Computed values

Calculations on MgNiO2 (space group R-3m) with r2SCAN+U+rVV10 yield a density of 5.22 g/cm³ and an energy above competing phases of 12 meV/atom.
Calculations on Ca4YScN4 (space group P-3m1) with r2SCAN yield a density of 3.07 g/cm³, an energy above competing phases of 59 meV/atom, a cohesive energy of 4.87 eV/atom and a states at Fermi level of 0.14 per eV per atom.
With vdW-DF3-opt2, we obtain for molybdenum(IV) telluride (space group P-3m1) a density of 7.75 g/cm³, an energy above competing phases of 56 meV/atom and a states at Fermi level of 0.13 per eV per atom. When MoTe2 (hexagonal, P63/mmc) is measured, the density is 7.7 g/cm³ (298 K).
Calculations on Ba3La2Ge2Te4 (space group R3m) with r2SCAN+rVV10 yield a density of 5.76 g/cm³, an energy above competing phases of 99 meV/atom, a cohesive energy of 4.65 eV/atom and a states at Fermi level of 0.33 per eV per atom.
With r2SCAN, we obtain for hexagonal close-packed ruthenium metal a density of 12.44 g/cm³, an energy above competing phases of 1 meV/atom, a cohesive energy of 6.30 eV/atom and a states at Fermi level of 0.77 per eV per atom. When Ru (P63/mmc) is measured, the density is 12.4 g/cm³ (hcp, 293 K) and the cohesive energy is 642.7 kJ/mol (atomisation enthalpy at 298 K).
With r2SCAN, we obtain for caesium fluoride (space group P63/mmc) a density of 4.72 g/cm³, an energy above competing phases of 8 meV/atom and a cohesive energy of 3.63 eV/atom. Measurements on CsF (Fm-3m) find a cohesive energy of 711 kJ/mol (heats of formation). Measurements on CsF (NaCl structure, Fm-3m) find a density of 4.638 g/cm³ (298 K, X-ray density, X-ray diffraction).
Calculations on K2SrBeI4Br2 (space group Cmc21) with r2SCAN yield a density of 3.55 g/cm³, an energy above competing phases of 26 meV/atom and a cohesive energy of 3.10 eV/atom.
Calculations on Y5Bi2O6F9 (space group Pc) with r2SCAN yield a density of 6.24 g/cm³, an energy above competing phases of 23 meV/atom and a cohesive energy of 5.89 eV/atom.
With r2SCAN, we obtain for MoTc4Si3 (space group Cmcm) a density of 8.74 g/cm³, an energy above competing phases of 41 meV/atom, a cohesive energy of 5.99 eV/atom and a states at Fermi level of 0.77 per eV per atom.
With rev-vdW-DF2, we obtain for Li2MgB3 (space group P63/mmc) a density of 1.77 g/cm³, an energy above competing phases of 89 meV/atom and a states at Fermi level of 0.13 per eV per atom.
Calculations on Ir3Sn3Ge4 (space group Im-3m) with r2SCAN yield a density of 11.07 g/cm³, an energy above competing phases of 28 meV/atom, a cohesive energy of 4.89 eV/atom and a states at Fermi level of 0.16 per eV per atom.
Calculations on Mg2CdSb2 (space group P42/nmc) with r2SCAN+rVV10 yield a density of 4.58 g/cm³, an energy above competing phases of 6 meV/atom and a cohesive energy of 2.45 eV/atom.
Calculations on Na2TlBi (space group Fm-3m) with r2SCAN+rVV10 yield a density of 6.99 g/cm³, an energy above competing phases of -23 meV/atom and a cohesive energy of 2.16 eV/atom.
With r2SCAN, we obtain for Be2B2O5 (space group P21) a density of 3.11 g/cm³, an energy above competing phases of 33 meV/atom and a cohesive energy of 6.53 eV/atom.
With r2SCAN, we obtain for AgZn2Al (space group P-6m2) a density of 7.08 g/cm³, a cohesive energy of 2.34 eV/atom and a states at Fermi level of 0.232 per eV per atom.
With r2SCAN, we obtain for NaCoPtO4 (space group Imma) a density of 7.24 g/cm³, an energy above competing phases of 3 meV/atom and a cohesive energy of 4.47 eV/atom.
With LDA, we obtain for Cu3In (space group Fm-3m) a density of 9.67 g/cm³, an energy above competing phases of 58 meV/atom and a states at Fermi level of 0.26 per eV per atom.
With r2SCAN, we obtain for HfTaNi (space group P4/mbm) a density of 14.08 g/cm³, an energy above competing phases of 82 meV/atom, a cohesive energy of 6.58 eV/atom and a states at Fermi level of 0.94 per eV per atom.
With r2SCAN+rVV10, we obtain for Ni2RhIr2 (space group C2/m) a density of 15.96 g/cm³, an energy above competing phases of 33 meV/atom, a cohesive energy of 6.15 eV/atom and a states at Fermi level of 1.12 per eV per atom.
With r2SCAN, we obtain for Ti5N2 (space group C2/c) a density of 4.83 g/cm³, an energy above competing phases of 30 meV/atom, a cohesive energy of 5.93 eV/atom and a states at Fermi level of 0.52 per eV per atom.
Calculations on OsW2Te4 (space group P1) with r2SCAN+rVV10 yield a density of 9.98 g/cm³, an energy above competing phases of 37 meV/atom and a cohesive energy of 5.15 eV/atom.
With r2SCAN+rVV10, we obtain for ZnNb4Se8 (space group F-43m) a density of 6.26 g/cm³, an energy above competing phases of 32 meV/atom and a cohesive energy of 4.85 eV/atom.
Calculations on CdIn (space group P4/nmm) with r2SCAN+rVV10 yield a density of 8.10 g/cm³, an energy above competing phases of 22 meV/atom, a cohesive energy of 1.97 eV/atom and a states at Fermi level of 0.36 per eV per atom.
Calculations on Sr4Ga6O12Te (space group I-43m) with r2SCAN yield a density of 4.06 g/cm³, an energy above competing phases of 33 meV/atom and a cohesive energy of 5.02 eV/atom.